- ZB-AlGaN$_{2}$ of thickness 7 µm with 1 × 10¹⁶ dopants per cm³: PBE electron-phonon scattering with PBE bands corrected to HSE06, in an energy-diffusion equation electrons' drift velocity at breakdown 0.929 10⁷ cm/s